Simulation summary

Task: estimate the r2SCAN result for the (001) surface plane of Cu3 Ga1 In2 Se6 in C2 (CuInSe$_2$-terminated, with CuSe beneath, from the bulk band edges).
Answer: CBM depth below vacuum 4.85 eV

Q: What does r2SCAN give for the (101) surface plane of Al2 Ba1 Si2 in I4/mmm (terminated by a half layer of Ba, with Al beneath)?
A: The surface energy is 0.82 J m⁻².

Q: What does r2SCAN with HSE06 band edges give for a Ge vacancy in Ag1 Cu1 Ge1 Hg1 S4 in I$\bar{4}$ (defect formation energy minimized over growth conditions) (remark: further charges may be stable)?
A: The ΔH$_f$ (E$_F$ = E$_{VBM}$ + E$_g$/2) is 3.08 eV.

Q: What does HSE06 give for B migration by the interstitial mechanism in SiO2 (α-quartz, charge -1) (remark: The r2SCAN search in the smaller supercell gave a path whose top lies 0.4 eV above this path's highest saddle in that same cell; this method missed its lab check)?
A: The E$_m$ (3D) is 2.54 eV.

Task: estimate the HSE06 result for Cl on O's site in titanite-type CaGe2O5 in C2/c (site 8f at 0.19 0.44 0.93).
Answer: trap level E$_t$ − E$_v$ (−/+) 4.00 eV and trap depth E$_c$ − E$_t$ (−/+) 0.62 eV

Q: What does r2SCAN+rVV10 with HSE06 band edges give for an As antisite on the In site in ordered In$_{0.5}$Al$_{0.5}$As in R3m (defect formation energy minimized over growth conditions)?
A: The ΔH$_f$ (E$_F$ = E$_{VBM}$ + E$_g$/2) is 1.36 eV.

Task: estimate the r2SCAN with HSE06 band edges result for Ba vacancy in Ba2In2O5 in Ima2 (remark: further charges may be stable).
Answer: trap level E$_t$ − E$_v$ (2−/−) 0.63 eV and trap depth E$_c$ − E$_t$ (2−/−) 1.55 eV

Q: What does r2SCAN+rVV10 with HSE06 band edges give for Hf on the Ac site in Ac2 Cs2 Se6 Zr1 in C2/m (defect formation energy minimized over growth conditions) (remark: further charges may be stable)?
A: The ΔH$_f$ (E$_F$ = E$_{VBM}$ + E$_g$/2) is -0.26 eV.